{"compound": "AlAsGaN", "space_group": "P222_1", "system": "+2% biaxial strain parallel to (010), zero out-of-plane strain", "method": "DFT-PBEsol", "remark": "doubtful", "electron-phonon coupling strength λ": 0.257, "electron mean free path at 300 K [nm]": 10.89}
{"compound": "PtNiCuAl3", "space_group": "P3m1", "system": "+1.2% uniaxial strain along [1-100]", "method": "DFT-PBEsol", "electron-phonon coupling strength λ": 0.338, "electron mean free path at 300 K [nm]": 15.09}
{"compound": "AgGaZr", "space_group": "C2/m", "method": "DFT (r2SCAN)", "electron-phonon coupling strength λ": 0.408, "electron mean free path at 300 K [nm]": 4.880}
{"compound": "AgBaSn", "space_group": "Imm2", "method": "DFT (r2SCAN)", "remark": "doubtful", "electron-phonon coupling strength λ": 0.221, "electron mean free path at 300 K [nm]": 19.46}
{"compound": "Ca2CuNi", "space_group": "Amm2", "method": "DFT (r2SCAN)", "electron-phonon coupling strength λ": 0.140, "electron mean free path at 300 K [nm]": 18.84}
{"compound": "CoSiSn", "space_group": "F-43m", "method": "DFT (r2SCAN)", "remark": "doubtful: two programs disagree under PBEsol", "electron-phonon coupling strength λ": 0.440}
{"compound": "Al4CoNi2Rh", "space_group": "Pmmm", "method": "DFT (r2SCAN)", "electron-phonon coupling strength λ": 0.233, "electron mean free path at 300 K [nm]": 15.63}
{"compound": "BaN2", "space_group": "C2/c", "method": "DFT (r2SCAN)", "electron-phonon coupling strength λ": 0.283, "electron mean free path at 300 K [nm]": 9.453}